PET-OMAD-S (machine-learned potential) run on BMg3N3 (P4/mmm, No. 123), pressure: 15 GPa finished: lowest optical phonon frequency at Γ (imaginary shown as negative) = 152.6 cm⁻¹
DFT-r2SCAN run on ordered Hf0.5Zr0.5O2 (P-4m2, No. 115), strained +1.5% in shear between [001] and [110] finished: lowest optical phonon frequency at Γ (imaginary shown as negative) = 82.71 cm⁻¹, isotropic average of the lattice thermal conductivity tensor at 300 K = 3.543 W/m-K, κ_lat ⊥ c at 300 K = 3.856 W/m-K, c-axis κ_lat at 300 K = 2.917 W/m-K, κl,avg (300 K, no isotope scattering) = 3.547 W/m-K
DFT-r2SCAN run on AlBN2 (R3m, No. 160), uniaxial [0001] strain of -0.75% finished: lowest optical phonon frequency at Γ (imaginary shown as negative) = 167.5 cm⁻¹, isotropic average of the lattice thermal conductivity tensor at 300 K = 33.01 W/m-K, κ_lat ⊥ c at 300 K = 33.65 W/m-K, κl,avg (300 K, no isotope scattering) = 33.55 W/m-K
PET-OMAD-S (machine-learned potential) run on Mo5Ta3 (C2, No. 5) finished: lowest optical phonon frequency at Γ (imaginary shown as negative) = 129.2 cm⁻¹